[r2SCAN+rVV10 on r2SCAN geometries] surface obtained by adding 15.2 S atoms per nm² to bare Mo(100), recoil ejection of S from the surface, T = 0 K, cell area A = 0.79 nm², outward recoil ⊥ surface, outermost S bound to 3 substrate Mo atoms (remark: the same calculation in r2SCAN missed its lab check on differences between elements' cohesive energies): frozen-atom removal energy (to take neutral S far away with every atom frozen) = 6.17 eV
[hybrid DFT (HSE06)] monoclinic HfO2 (space group P21/c), Mg on Hf's site next to a vacancy of O, on the O site with 3 Hf neighbours at a mean 2.08 Å, net spin 0 μB at charge +2 and 1 μB at charge +1 (remark: one charge is never the lowest (negative U); from an extrapolated curve; such values missed their lab check): relaxation energy (charge +2, from the geometry of charge +1) = 2.92 eV
[rev-vdW-DF2] low-cristobalite SiO2(101) (single-silanol coverage: 4.9 nm⁻²), band of the Si-O stretch of OH bonded to Si (the higher in wavenumber of 2 such; one mode per cell) at the reacting site after the step O-SiMe3* + SiH2(NEt2)2 → O-SiH2(NEt2)* + SiMe3(NEt2) (earlier: SiMe3(NMe2) binds at O-H and loses NMe2 as HNMe2), A_cell = 1.6 nm² (remark: such values missed their lab check in r2SCAN+rVV10; the product may have lower forms): harmonic wavenumber = 936 cm-1
[rev-vdW-DF2] clean RuAl(110), ordered monolayer of the sulfonic acid C6H6O3S (R-SO3H → RSO3* + ½ H2, R = phenyl), 2-molecule cell, 3.19 molecules/nm² (remark: not checked against measurements; r2SCAN+rVV10's magnetism here may be an artefact; a ring has leant over, and binds through its carbons): reaction energy per molecule (from the uncoated surface and the gas, negative if favourable) = -2.11 eV, reaction energy per area (from the uncoated surface and the gas, negative if favourable) = -6.7 eV/nm²
[one-shot HSE06 on r2SCAN+rVV10 orbitals and geometries] free-standing (101) slab of tetragonal (P42/nmc) Hf0.5Zr0.5O2 with 6 cation layers, indexed on a 3.6 × 3.6 × 5.2 Å cell, Hf and Zr in alternate planes, with 2 H2O taken up on each face, doped with 1 Sr for Hf and 1 O vacancy per 45 Å² cell, dopants in the middle layers (remark: not checked against measurements; sensitive to the arrangement of H; the k-mesh can miss a band edge): ionisation energy (face with the higher vacuum level before doping) = 7.70 eV, ionisation energy (face with the lower vacuum level before doping) = 7.48 eV, electron affinity (face with the higher vacuum level before doping) = 1.94 eV, electron affinity (face with the lower vacuum level before doping) = 1.71 eV, calculated band gap (counting any surface states) = 5.77 eV
[optB88-vdW//rev-vdW-DF2] elementary step SiH4* → SiH3* + H* on NbSi2(10-12) (Si termination) with CH3 pre-adsorbed at 7.8 per nm², lateral cell area: 1.53 nm² (remark: the same calculation in rev-vdW-DF2 missed its lab check on clean surfaces' barriers; the surface itself rearranges; the layer rearranges into a higher form than its reference, and a lower one may exist; may include a further rebuilding of the surface; any barrier to entering the layer is left out): energy of the transition state relative to the gas-phase reactant = -0.03 eV
[hybrid DFT (HSE06)] interstitial H near the interface of amorphous La2O3 on amorphous HfO2, 6.3 Å into the amorphous La2O3 from interface 2, bonded to 1 O at charge +1, bonded to 4 La at charge -1 (remark: one site in one model; its depth differs with its charge; this method missed its lab check): transition level above valence band of amorphous La2O3 (+1/-1) = 3.14 eV, transition level below conduction band of amorphous La2O3 (+1/-1) = 1.58 eV, transition level above valence band of amorphous HfO2 (+1/-1) = 3.85 eV, transition level below conduction band of amorphous HfO2 (+1/-1) = 1.71 eV
[r2SCAN with HSE06 band edges] orthorhombic PbZrO3, Ru_{Zr} (remark: less sure for a partly filled d or f shell; the host's gap is unsure): transition level above valence band (-2/-4) = 3.39 eV, transition level below conduction band (-2/-4) = 0.46 eV
[r2SCAN+rVV10] Al3O3N glass, one Kr atom, at rest in the lowest-energy site of one cell, centered 2.11 Å from the nearest atom of the pristine glass, shortest contact Kr–O 2.55 Å (remark: a learned potential made the glass): harmonic wavenumber of the guest with the glass held still (highest mode) = 230 cm-1, harmonic wavenumber of the guest with the glass held still (2nd highest mode) = 120 cm-1, harmonic wavenumber of the guest with the glass held still (3rd highest mode) = 80 cm-1
[binary-encounter-Bethe (BEB) theory on Hartree-Fock orbitals with an ωB97M-V threshold] gaseous BCl2(hmds), name: (bis(trimethylsilyl)amino)dichloroborane (remark: this method missed its lab check): peak total electron-impact ionization cross section = 32.0 Å²
[DFT (r2SCAN)] defect complex V_O + 2 H near the heterointerface of an amorphous Hf0.5Zr0.5O2 film on amorphous SiO2, distance from interface 1 into the amorphous Hf0.5Zr0.5O2: 1.2 Å (remark: one site in one model; not checked against measurements): binding energy (positive if bound) relative to 2 free H atoms (Fermi level at the CBM of amorphous Hf0.5Zr0.5O2) = 3.00 eV
[hybrid DFT (HSE06)] O_i point defect near the interface of a-SiO2 on a-InGaZnO4, 5.7 Å into the amorphous InGaZnO4 from interface 1, bonded to 1 In + 1 O + 1 Zn at charge +2, bonded to 2 Ga + 1 In + 1 Zn at charge -2, Fermi level at the VBM of amorphous InGaZnO4, against O2 molecules (remark: one site in one model; not converged with the cell's size; an unsure charge correction; its depth differs with its charge; not checked against measurements): formation energy (charge +2) = -1.36 eV
[LAK + Landauer transport] Ti at the Σ9 (114)[1-10] symmetric tilt grain boundary in fcc Rh, substituting for Rh, 3.26 solute atoms per nm² (remark: the same calculation in r2SCAN missed its lab check on pure metals' clean boundaries; may not be converged): specific resistance added to the clean boundary's = 0.138 fΩ m², specific resistance = 0.537 fΩ m², mean electron reflection probability = 56.2 %, Landauer conductance per area = 1.047 ×10¹⁵ S/m²
[LC-ωPBE-D3(BJ)/SMD//B3LYP-D4] hydrolysis of the Si-Si bond in Si(OH)3-SiF3 (a cluster model of silicon) in aqueous solution, neat H₂O, associative path, 3 added explicit H₂O (remark: this method missed its lab check; the change with temperature is unreliable): log10 of the Eyring rate per bond in s⁻¹ (80 °C, in pure water) = 1.9, log10 of the Eyring rate per bond in s⁻¹ (160 °C, in pure water) = 2.4
[HISS] rutile SnO2 (space group P42/mnm), Co on Sn's site, net spin 3 μB at charge 0 and 4 μB at charge -1, in a metastable form at charge 0 (remark: from an extrapolated curve; such barriers missed their lab check, and real ones can be far lower): classical capture barrier from the configuration-coordinate curves (hole capture at charge -1) = 0.01 eV
[rev-vdW-DF2] H2O* → OH* + H* step on an Ru(0001) slab with 3.1 Me-amd per nm² already adsorbed, 1.59 nm² cell, Me-amd: N,N'-dimethylacetamidinate (remark: this method missed its lab check on clean surfaces' barriers): activation barrier from the adsorbed reactant = 0.44 eV, reverse activation barrier from the separately adsorbed products = 1.03 eV
[DFT (PBEsol)] β-Si3N4(0001) functionalized with NH2 at 6.0/nm² and NH at 6.0/nm², band of the rock of NH2 bonded to Si (the 3rd highest in wavenumber of 3 such; one mode per cell) at the reacting site after the step N-H* + Hf(NEtMe)4 → N-Hf(NEtMe)3* + HNEtMe, A_cell = 1.5 nm² (remark: such values missed their lab check in r2SCAN+rVV10; the product may have lower forms): harmonic wavenumber = 816 cm-1
[ωB97X-D3(BJ)] product complex of the gas-phase abstraction Rh(Me-amd)(CO)2 + O → Rh(CH3NC(CH3)NCH2)(CO)2 + OH, triplet; Me-amd: N,N'-dimethylacetamidinate: C-H distance (bond that the reaction breaks) = 3.89 Å, C-H Mayer bond order (bond that the reaction breaks) = 0.00, O-H distance (bond that the reaction forms) = 0.96 Å, O-H Mayer bond order (bond that the reaction forms) = 0.97
[harmonic transition-state theory on RPBE//rev-vdW-DF2] the reaction IrH(PF3)4* → IrH(PF3)3* + PF3* on Ir(111) precovered with 5.0 O per nm², 1.61 nm² cell (remark: any barrier to entering the layer is left out; the saddle is mainly another motion than the bond's breaking; may be too fast, as any rise to the separated fragments isn't counted): log10 of the reaction probability per collision from the gas (300 °C, if the layer doesn't block it) = -28.6
[DD-PBE0 on HSE06 geometries] 4H-SiC (space group P6_3mc), Mg_{Si}-C_{Si} complex, 4H polytype, charge -1, spin 1/2, on the quasi-cubic site of Si and the quasi-cubic site of Si, about C1 symmetry, nucleus: Si with 4 C at 1.87 to 1.92 Å, 4.29 Å from the atom with the most spin: net spin on the atom (in its Voronoi cell) = 0.013 electrons
[DFT (r2SCAN)] Nb segregant at the N-terminated Mo(110)/WC-type TaN(0001) coincidence interface, one solute per 1.05 nm² of interface, lattice-matched at 15:14 surface cells with a 0.4° twist, mismatch strain of 1.4% and -0.7% taken up by TaN (remark: this method missed its lab check; an idealized interface, with no sites tried inside the TaN; the fracture surfaces are metastable): Rice-Wang change in the work of separation per solute atom (negative if embrittling) (solute on the TaN fracture surface) = -1.72 eV, change in the work of separation per area (solute on the TaN fracture surface) = -0.26 J/m²
[r2SCAN+rVV10//rev-vdW-DF2] step H2O* + Br* → HBr* + OH* on tetragonal MoSi2(110) terminated by Mo/Si (remark: the same calculation in rev-vdW-DF2 missed its lab check; the top lies below the separated reactants or products): activation barrier from the separately adsorbed reactants = 0.90 eV
[LAK on r2SCAN geometries] a-InGaO (In:Ga = 1:1), O atom (bonded to 3 In and 1 Ga at 1.85 to 2.49 Å), pristine, quenched model 5 (remark: such values missed their lab check; a learned potential made the glass): quadrupole coupling C_Q of ¹⁷O = 3.53 MHz
[r2SCAN+rVV10] hydroxylated MgO(111) substrate with 13.1 × 10¹⁴ bridging OH groups/cm², Mo atom (bonded to 2 O and 2 Cl, and to O of the surface) of intact adsorbed MoO2Cl2, surface concentration Γ = 1.09 nm⁻² (remark: a bond of the surface opens): bond length Mo-O = 1.70 Å, shortest bond length Mo-Cl = 2.31 Å, longest bond length Mo-Cl = 2.42 Å, bond length Mo-O (to the surface) = 2.09 Å, height above the adsorbate-free surface's top heavy atom = 2.6 Å
[rev-vdW-DF2] amorphous InGaZnO4 with 6.9 OH per nm², band of the bend of OH bonded to Ga (mixed with the bend of OH bonded to two Zn; one mode per cell) at the reacting site before the step O-AlCl2* + H2O → O-AlCl(OH)* + HCl (earlier: AlCl3 monomer binds at O-H and loses Cl as HCl), 1.2 nm² cell (remark: not checked against measurements; one small patch, and a learned potential made the glass): infrared intensity (per cell, field normal to the surface) = 0.1 km/mol
[harmonic transition-state theory on r2SCAN+rVV10//rev-vdW-DF2] surface reaction WCl6(a) → WCl5(a) + Cl(a) on the Si termination of tetragonal WSi2(112) in the presence of 6.4 preadsorbed Cl atoms per nm², lateral cell area: 1.24 nm² (remark: the same calculation in rev-vdW-DF2 missed its lab check on clean surfaces' barriers; the surface itself rearranges; it may split as it lands; a ligand has nearly left the adsorbed molecule; the layer has a lower arrangement that the search missed; the barrier may be too high, as the path starts above the reactants' lowest state; the layer rearranges into a higher form than its reference, and a lower one may exist; may include a further rebuilding of the surface; may be too fast, as any rise to the separated fragments isn't counted): log10 of the forward rate constant in s⁻¹ (200 °C) = 9.6, log10 of the forward rate constant in s⁻¹ (300 °C) = 10.1, log10 of the forward rate constant in s⁻¹ (400 °C) = 10.4
[LAK on r2SCAN geometries] amorphous In-Ga-Zn oxide (In:Ga:Zn = 5:1:3), O atom (bonded to 3 In; 2.94 Å from the defect) at an O vacancy with one H 2.5 Å away (charge -1; as H on metal; the missing O was bonded to 2 In, 1 Ga and 1 Zn; the metals nearest to the vacant site are In at 1.8 Å, In at 1.9 Å, In at 2.7 Å, In at 3.3 Å and Ga at 3.6 Å) (remark: such values missed their lab check; a learned potential made the glass; it may ionize in a larger cell; metals trap two of the electrons, and in HSE06 such forms are almost never as stable as charge +1): quadrupole coupling C_Q of ¹⁷O = 5.12 MHz
[DD-PBE0 on r2SCAN geometries] an extra Rh atom in amorphous La2Si2O7, charge 0, mean over cells' lowest sites (remark: not checked against measurements; a learned potential made the glass): solution energy (against a free Rh atom) = -2.15 eV
[LAK with a full core hole on r2SCAN geometries] amorphous mixed oxide of indium, gallium and zinc in the atomic proportions 2:1:3, O atom (neighbours Ga at 1.85 Å (which has 4 O), Zn at 1.87 Å (4 O), In at 2.21 Å (5 O)), defect-free quenched configuration #1, spectral broadening 1 eV, measured ZnO peak used as the energy calibration standard (remark: such values missed their lab check; a learned potential made the glass): onset of the O K-edge absorption (where the cross-section reaches 0.25 Mb) = 531.65 eV, centroid of the O K-edge absorption (over 528 to 548 eV) = 538.61 eV, peak energy of the O K-edge absorption (1st of 3 peaks) = 533.4 eV, peak energy of the O K-edge absorption (2nd of 3 peaks) = 537.3 eV, peak energy of the O K-edge absorption (3rd of 3 peaks) = 539.7 eV
[HSE06 ΔSCF] amorphous Al2O3/amorphous InGaZnO4 heterostructure, In atom (bonded to 4 O at 2.03 to 2.11 Å and 1 F at 2.28 Å; bonded to the added F; 1.3 Å into the amorphous InGaZnO4 from the interface) at an O vacancy with added H and F (charge +2; 0.1 Å into the amorphous Al2O3 from the interface) in a stack (remark: atoms' shifts narrowly missed their lab check; one small model of the interface; includes a wider rearrangement of the stack): core-level In 3d binding-energy shift (relative to the mean line inside the amorphous InGaZnO4 without the defect) = 0.95 eV
[ωB97M-V without VV10//ωB97X-D3(BJ)] gaseous NiMe2(tmeda), name: dimethyl(tetramethylethylenediamine)nickel: dipole moment = 6.92 D
[r2SCAN+rVV10] rhombohedral Bi2Se3 (space group R-3m), interstitial Fe (remark: a lower state may be missing): unpaired electrons (charge +3) = 5, unpaired electrons (charge +2) = 4, local moment on the Fe atom (charge +3, in its PAW sphere) = 3.57 μB, local moment on the Fe atom (charge +2, in its PAW sphere) = 3.40 μB